DFT results

r2SCAN+rVV10 predicts that a free-standing ZrO2 slab (parent phase: antipolar orthorhombic Pbca, orientation: (001), cation layers: 6) (indexed on a 10.1 × 5.3 × 5.1 Å cell, with 2 H2O taken up on each face per 53 Å² cell) (remark: not checked against measurements) has a mean bond length of O bound to 2 cations (at the surface) of 1.99 Å, a mean Bader charge of O bound to 2 cations (at the surface) of -1.28 e, a mean bond length of O bound to 3 cations (at the surface) of 2.10 Å, a mean Bader charge of O bound to 3 cations (at the surface) of -1.31 e, a mean bond length of O bound to 4 cations (at the surface) of 2.21 Å and a mean Bader charge of O bound to 4 cations (at the surface) of -1.35 e.

r2SCAN+rVV10 gives a freestanding (011)-oriented Hf0.5Zr0.5O2 thin film 7 cation layers thick, cut from the ferroelectric orthorhombic Pca2_1 phase (polar axis c, Hf and Zr in alternate planes, bare) (remark: not checked against measurements; it may have no barrier to the lower form; only metastable) a mean bond length of O bound to 2 cations (at the polarization's positive face) of 2.01 Å, a mean Bader charge of O bound to 2 cations (at the polarization's positive face) of -1.28 e, a mean bond length of O bound to 3 cations (at the polarization's positive face) of 2.14 Å and a mean Bader charge of O bound to 3 cations (at the polarization's positive face) of -1.32 e.

r2SCAN+rVV10 predicts that an m-HfO2 (110) slab in vacuum (P21/c, 8 cation layers) (bare) (remark: not checked against measurements) has a mean bond length of O bound to 2 cations (at the surface) of 1.98 Å, a mean Bader charge of O bound to 2 cations (at the surface) of -1.25 e, a mean bond length of O bound to 3 cations (at the surface) of 2.10 Å and a mean Bader charge of O bound to 3 cations (at the surface) of -1.31 e.